* α-cristobalite SiO2(101) functionalized with 4.9 NH2 groups per square nanometer, reaction N-H* + BCl3 → N-BCl2* + HCl (first ligand exchange), calculated in a cell of 1.63 square nanometers: r²SCAN+rVV10 (remark: the surface is metastable, as it has a lower form) d(B–N) of the new bond in the product 1.38 Å